Formula	Space group	Theory	Result
Na3Ni2SbO6	C2/m	HSE06	theoretical electronic band gap 4.12 eV
Co2RuPd2 intermetallic	I4/mmm	r2SCAN	mass density 10.85 g cm⁻³; cohesive energy (E_coh) 4.68 eV per atom; density of states at the Fermi energy 0.824 per eV per atom
MgCoTe2	I-42d	r²SCAN+rVV10	heat of formation -0.46 eV per atom
LaNiZn2 intermetallic	Cmcm	PBE	modulus of rigidity 27.4 GPa; Young's modulus of elasticity 73 GPa
Hg2SbTe4Tl	R-3m	r²SCAN with spin-orbit coupling	E_inv (r2SCAN, negative for inverted bands) 0.67 eV
Sr2CaTeO6	I4/m	r2SCAN	heat of formation -2.61 eV per atom
NiMn2Cr2O8	Imm2	r2SCAN	magnetization M 0.77 μ_B/atom
τ-manganese aluminum	P4/mmm	PBEsol+DMFT at 600 K with a fixed double counting	magnetic-ion contribution to the states at the poorer edge of the DMFT gap (0 if there is no gap or a wide band sets it) 0.0 %; average long-lived magnetic moment of the Mn atoms from DMFT 2.6 Bohr magnetons